At the DFT-r2SCAN level, Sr3PdGe3 (C2/m, monoclinic) shows a product of resistivity and electron mean free path along the least favourable axis of 116 ×10⁻¹⁶ Ω m².